Computed values

Q: What does HSEsol give for a (0 0 1) slab of CaAuAl₂ intermetallic [Cmcm] (3.5 Å film)?
A: The calculated electronic band gap is 0.00 eV.

Q: What does revM06 give for Zn₃Hg₂Se₂Te₃ [Cm]?
A: The calculated electronic band gap is 2.32 eV.